Calculated properties

- Na₄Au₂SbAs [Amm2, No. 38], +1.5% biaxial strain in the (100) plane: GLLB-SC (remark: doubtful) mean electron effective mass 0.24 electron masses
- Sr₂InVO₆ [Fm-3m, No. 225]: r²SCAN mean electron effective mass 2.30 electron masses
- Zr₂TiGeO₈ [Cm, No. 8], +2% biaxial strain in the (100) plane: TPSS mean electron effective mass 1.33 electron masses
- KLiTaNbO₆ [C2, No. 5], on the lattice of LiAgTaNbO6: WC (remark: doubtful) mean electron effective mass 3.76 electron masses
- ZnSiN₂ (zinc silicon nitride) [R3m, No. 160]: GGA-PBE mean electron effective mass 0.23 electron masses
- Mg2ZrTiO6 [P4/mmm]: r²SCAN mean electron effective mass 0.33 electron masses
- Ge₂Si [Imm2, No. 44]: GGA-PBE (remark: doubtful) mean electron effective mass 0.13 electron masses
- TaSbO₅ [Cmcm, No. 63]: GGA-PBE mean electron effective mass 0.45 electron masses